Computed values

Mo$_{3}$Ni$_{2}$Ta (No. 42) was studied in EAM (force field), where its volume equals 14 Å³/atom. Within r2SCAN, Nb4WCN4 (P-6m2) is found to have a volume of 11 Å³/atom. Al5P2As3 (I-4m2) was studied in WC, where its volume equals 22 Å³/atom. Within rev-vdW-DF2, AuPtRuV (No. 47) is found to have a volume of 15 Å³/atom.